[r²SCAN+rVV10] YPu2I6 (C2/m, No. 12): spin polarisation of current = -38 %
[r²SCAN+U] Pu2Br3F2 (C2/m, No. 12): electrons per atom (filled shells, F 2p) = 5.5, band centre from the valence band top (filled shells, F 2p) = -7.32 eV
[r2SCAN] YScAuZn (F-43m, No. 216): states at the Fermi level = 0.63 per eV per atom
[HSE06] Al2SiS (I-42d): computed band gap = 1.75 eV
[r²SCAN+U] Mn4Ta2O9 (Cc, No. 9): formation energy = -2.60 eV/atom
[HSE06] Ag2Zn(SCN)4 (C2/c, No. 15): computed least direct gap = 4.32 eV, computed band gap with spin-orbit coupling = 4.25 eV
[r²SCAN shifted to the HSE06 gap] BaTiF6 (barium hexafluorotitanate) (R-3, No. 148): onset of direct absorption at 1 per μm = 7.25 eV, computed onset above band gap = 0.04 eV, onset of direct absorption at 10 per μm = 7.33 eV, direct absorption at 589 nm = 0.00 per μm, efficiency of an ideal solar cell 0.5 μm thick by direct absorption = 0.0 %
[r2SCAN] Sc6InSn (P4/mmm, No. 123): reflectance (450 nm) = 40 %, reflectance (550 nm) = 48 %, reflectance (633 nm) = 53 %, reflectance (650 nm) = 53 %
[r²SCAN+U] MgNiGe2O6 (C2/c): field gradient Vzz (Mg) = -1.43 ×10²¹ V/m², field gradient's asymmetry (Mg) = 0.31, quadrupole coupling size (Mg) = 6.86 MHz, highest NQR line (Mg) = 2.02 MHz, field gradient Vzz (Ni) = -0.75 ×10²¹ V/m², field gradient's asymmetry (Ni) = 0.20
[HSE06] Ca2PaNpO8 (P2/m, No. 10): computed band gap = 2.34 eV
[HSE06] TlMg4Mn6O15 (R32, No. 155): sizes of the largest moments within atomic spheres (Mn) = 3.29 μB
[r2SCAN] Pa3Ru2RhGa3 (P-62m, No. 189): interband ε2 (0.5 eV) = 65, interband ε2 (0.75 eV) = 48, interband ε2 (1 eV) = 40, interband ε2 (1.25 eV) = 32, interband ε2 (1.5 eV) = 25, interband ε2 (2 eV) = 23
[r2SCAN] Ca4AuGa (C2/c, No. 15): electrons per atom (filled shells, Au 5d) = 9.8, band centre from the Fermi level (filled shells, Au 5d) = -4.88 eV, electrons per atom (filled shells, Ga 4s) = 1.7, band centre from the Fermi level (filled shells, Ga 4s) = -5.80 eV, electrons per atom (filled shells, Ga 4p) = 3.7, band centre from the Fermi level (filled shells, Ga 4p) = -1.10 eV
[r²SCAN+rVV10] Cs3AuTe2 (R-3c): energy above hull = 0.0 meV/atom, cohesive energy = 2.88 eV/atom, density = 4.65 g/cm³, formation energy with spin-orbit coupling = -1.013 eV/atom
[r2SCAN] Y3Rh2In3 (P-62m, No. 189): mean Bader charge (Y) = 1.62 e, mean Bader charge (Rh) = -1.60 e, mean Bader charge (In) = -0.55 e
[r2SCAN] Y2Rh3Ir2B4 (Fmmm, No. 69): mean Bader basin volume (Y) = 14.4 Å³, mean Bader basin volume (Rh) = 16.7 Å³, mean Bader basin volume (Ir) = 18.9 Å³, mean Bader basin volume (B) = 8.3 Å³